Simulation summary

Task: estimate the MACE-MPA-0 (machine-learned potential) result for Mg4TeSe3 (R3m).
Answer: frequency of the lowest Γ-point optical mode (negative values denote imaginary frequencies) 34.84 1/cm

Task: estimate the PET-OMat-S (machine-learned potential) result for Cd$_2$BeS$_2$Se (P3m1).
Answer: frequency of the lowest Γ-point optical mode (negative values denote imaginary frequencies) 37.31 1/cm

Q: What does PET-OMat-S (machine-learned potential) give for SrVAs$_2$ (P2$_1$/c)?
A: The frequency of the lowest Γ-point optical mode (negative values denote imaginary frequencies) is 30.23 1/cm.

Task: estimate the PBE result for an atomically thin sheet of TaInPCl (+1.5% in-plane biaxial strain).
Answer: frequency of the lowest Γ-point optical mode (negative values denote imaginary frequencies) 24.20 1/cm